Calculated properties

## baddeleyite-type HfO<sub>2</sub>, carbon–vacancy defect pair (C<sub>O</sub>–V<sub>O</sub>)
r2SCAN results
remark: C_O–v_O(+8) may not be converged; C_O–v_O(+6) may not be converged
transition level (6+/8+) above E<sub>v</sub>: 0.41 eV

## KB<sub>5</sub>O<sub>7</sub>(OH)<sub>2</sub>·H<sub>2</sub>O (space group P2<sub>1</sub>/c), (100) face, H-terminated, with O<sub>2</sub>H beneath
r²SCAN+rVV10 results
out-of-plane displacement of outer hydrogen atoms (positive away from the slab centre): -0.16 Å

## ordered BaZr<sub>0.125</sub>Ti<sub>0.875</sub>O<sub>3</sub> (space group I4mm), (110) face, terminated by a half-occupied layer of O, with Ba<sub>4</sub>Ti<sub>4</sub>O<sub>4</sub> beneath and, on the other side, terminated by a half-occupied layer of O, with Ba<sub>4</sub>ZrTi<sub>3</sub>O<sub>4</sub> beneath
r2SCAN results
γ<sub>avg</sub>: 1.28 J m⁻²
filled surface-state position with respect to the VB maximum: 0.21 eV
directionally averaged mean tensile surface stress f: -0.2 N/m

## MgCdTe2 (space group Amm2), (001) surface, ending in half a plane of Mg over 2 Te, from the bulk band edges
r²SCAN+rVV10 results
E<sub>vac</sub> − E<sub>VBM</sub>: 4.8 eV

## wolframite-type MnMoO<sub>4</sub>, (010) face, terminated by 2 O, with Mn beneath
r²SCAN+U results
directionally averaged tensile surface stress: 0.8 N/m

## MgCdO2 (space group R-3m), (10-14) surface, ending in O over MgCd, from the bulk band edges
r2SCAN results
EA: 3.1 eV

## BiMgO<sub>3</sub> (space group P2<sub>1</sub>/c), (001) face, MgO-terminated, with MgO beneath, from the bulk band edges
r2SCAN results
E<sub>vac</sub> − E<sub>VBM</sub>: 6.1 eV

## TbBi<sub>2</sub>O<sub>4</sub>Br (space group P4/mmm), terbium-site vacancy (V<sub>Tb</sub>)
r²SCAN with HSE06 band edges results
remark: further charges may be stable
non-4f unpaired-electron count for net charge +2: 1
non-4f unpaired-electron count for net charge +1: 2
non-4f unpaired-electron count for net charge -2: 1
non-4f unpaired-electron count for net charge -3: 0.00

## Mn<sub>0.75</sub>Fe<sub>0.25</sub>CoP (space group Pnma), random solid solution
r2SCAN results
enthalpy of mixing: 0.8 meV/atom
Ω (regular solution model): 0.013 eV per shared site
net spin moment m<sub>s</sub>: 0.99 μB/atom
calculated density: 7.17 g/cm3
volume in excess of the Vegard's law prediction: 0.3 %

## C<sub>17</sub>H<sub>11</sub>LaO<sub>11</sub> (space group P-1)
r²SCAN+rVV10 results
exfoliation energy (E<sub>exf</sub>): 22.9 meV/Å^2
energy of exfoliation: 36 meV/atom
exfoliation energy of the unrelaxed monolayer: 30.9 meV/Å^2
monolayer ionization energy: 5.94 eV

## rhombohedral BaCN<sub>2</sub>, nitrogen-site vacancy (V<sub>N</sub>)
DD-RSH-CAM results
remark: further charges may be stable; By its imaginary polar vibration the perfect crystal would distort at 0 K, and these numbers are for the undistorted form
donor level (0/+) above E<sub>v</sub>: 4.25 eV
donor level (0/+) below E<sub>c</sub>: 0.46 eV

## InGaZnO4 (space group P2/m), Li on Zn's site next to interstitial H, an ordered alloy
PBE0 results
E<sub>bind</sub> (Li<sub>Zn</sub>[0] + H<sub>i</sub>[+] -> (Li<sub>Zn</sub>–H<sub>i</sub>)[+], positive if bound): 0.45 eV
E<sub>bind</sub> (Li<sub>Zn</sub>[-] + H<sub>i</sub>[+] -> (Li<sub>Zn</sub>–H<sub>i</sub>)[0], positive if bound): 0.91 eV

## MnTaO4 (space group P2/c), (011) surface, ending in O over Mn, from the bulk band edges
r²SCAN+U results
E<sub>vac</sub> − E<sub>VBM</sub>: 6.0 eV

## DyCoSn (space group Pnma), (100) face, Dy-terminated, with Co beneath
r2SCAN results
work function φ: 2.6 eV

## ThCs2Br8 (space group C2/m)
HSE06 results
calculated monolayer bandgap E<sub>g</sub>: 3.47 eV

## Cs<sub>2</sub>HgO<sub>2</sub> (space group I4/mmm), (101) face, Cs-terminated, with O beneath
r²SCAN+rVV10 results
out-of-plane displacement of outer cesium atoms (positive away from the slab centre): -0.06 Å

## alpha-cristobalite SiO2 (space group P41212), (100) surface, ending in O over Si
r2SCAN results
specific surface energy: 2.2 J m⁻²
experiment: SiO2 (phase not stated): mean surface energy = 0.287 J/m²

## cubic double perovskite Ba<sub>2</sub>ScTaO<sub>6</sub>, nitrogen at the oxygen position (N<sub>O</sub>)
DD-RSH-CAM results
donor level (0/+) above E<sub>v</sub>: 2.33 eV
donor level (0/+) below E<sub>c</sub>: 3.51 eV
acceptor level (-/0) above E<sub>v</sub>: 2.65 eV
acceptor level (-/0) below E<sub>c</sub>: 3.19 eV

## CaAgSb (space group Pnma), carbon at the antimony position (C<sub>Sb</sub>), in the growth that favours it most
r²SCAN with HSE06 band edges results
formation energy (E<sub>F</sub> = E<sub>g</sub>/2): 3.03 eV

## Ruddlesden-Popper Ca<sub>3</sub>Ti<sub>2</sub>O<sub>7</sub>, fluorine at the oxygen position (F<sub>O</sub>), site 8b at 0.2 0.19 0.52
r²SCAN with HSE06 band edges results
donor level (0/+) above E<sub>v</sub>: 4.06 eV
donor level (0/+) below E<sub>c</sub>: 0.00 eV

## BiScS<sub>3</sub> (space group R3c), scandium vacancy (V<sub>Sc</sub>) diffusion, ion charge: 3, path: the easiest
HSE06 on a learned potential's paths results
migration barrier via the ion's own sites only: 2.36 eV

## AgPS (space group Pnma), phosphorus-site vacancy (V<sub>P</sub>), in the growth that favours it most
r²SCAN with HSE06 band edges results
formation energy (E<sub>F</sub> = E<sub>g</sub>/2): 1.15 eV

## 4H-SiC, gallium at the carbon position (Ga<sub>C</sub>), site 2b at 1/3 2/3 0.44
r²SCAN with HSE06 band edges results
remark: further charges may be stable
no-phonon line energy for hole trapping by the defect in charge state -1: 1.81 eV
structural relaxation energy after a defect of charge -1 captures a hole: 0.34 eV
average phonon energy ⟨ħω⟩ for hole trapping at a defect of charge -1: 81 meV
HR factor S, lower limit (h⁺ capture, charge state -1): 4.2
classical barrier for nonradiative hole capture in charge state -1: 1.60 eV
emission peak energy for radiative hole capture in charge state -1: 1.47 eV

## (100) BiKP2S6 surface (space group P21), S-terminated, with S beneath
r2SCAN results
out-of-plane displacement of outer sulfur atoms (positive away from the slab centre): -0.05 Å

## Zr<sub>2</sub>Pt<sub>2</sub>GaBi (space group I-42d), self-trapped hole (STH)
r2SCAN results
remark: no self-trapped carrier was found
energy gain of the trapped state over the delocalized state: 0.00 eV

## Nb5Se4 (space group I4/m), (100) surface, ending in Se over Nb
r2SCAN results
specific surface energy: 0.7 J m⁻²

## YNb<sub>0.35</sub>Ta<sub>0.65</sub>O<sub>4</sub> (space group C2/c), random solid solution
r2SCAN results
E<sub>f</sub>: -3.5 eV atom⁻¹

## La0.375Y0.625VO4 (space group I41/amd), random alloy
r2SCAN results
avg. NN spacing (La–O): 2.48 Å
avg. NN spacing (Y–O): 2.39 Å

## wurtzite AlN (space group P6<sub>3</sub>mc), yttrium–vacancy defect pair (Y<sub>Al</sub>–V<sub>N</sub>)
HSE06 results
E<sub>bind</sub> (Y<sub>Al</sub>[0] + V<sub>N</sub>[3+] -> (Y<sub>Al</sub>–V<sub>N</sub>)[3+], positive if bound): 1.15 eV
E<sub>bind</sub> (Y<sub>Al</sub>[0] + V<sub>N</sub>[2+] -> (Y<sub>Al</sub>–V<sub>N</sub>)[2+], positive if bound): 1.14 eV
E<sub>bind</sub> (Y<sub>Al</sub>[0] + V<sub>N</sub>[+] -> (Y<sub>Al</sub>–V<sub>N</sub>)[+], positive if bound): 0.83 eV
E<sub>bind</sub> (Y<sub>Al</sub>[0] + V<sub>N</sub>[0] -> (Y<sub>Al</sub>–V<sub>N</sub>)[0], positive if bound): 1.31 eV
E<sub>bind</sub> (Y<sub>Al</sub>[0] + V<sub>N</sub>[-] -> (Y<sub>Al</sub>–V<sub>N</sub>)[-], positive if bound): 1.74 eV
E<sub>bind</sub> (Y<sub>Al</sub>[0] + V<sub>N</sub>[2-] -> (Y<sub>Al</sub>–V<sub>N</sub>)[2-], positive if bound): 1.96 eV

## Bi<sub>6</sub>ZrO<sub>12</sub> (space group R-3), (01-12) face, Bi-terminated, with 2 O beneath
r2SCAN results
directionally averaged tensile surface stress: 0.4 N/m

## AgCd2GaSe4 (space group I-42m), (110) surface, ending in Se over 2 Cd, from the bulk band edges
HSE06 results
EA: 4.7 eV

## BaPtSb (space group P-6m2), (10-10) face, Pt-terminated, with Sb beneath and, on the other side, Ba-terminated, with Sb beneath
r²SCAN+rVV10 results
γ<sub>avg</sub>: 1.11 J m⁻²
directionally averaged mean tensile surface stress f: -0.8 N/m